Simulation summary

With WC, we obtain for a 2D slab of VWSe4 a magnetization M of 0.10 Bohr magnetons per atom.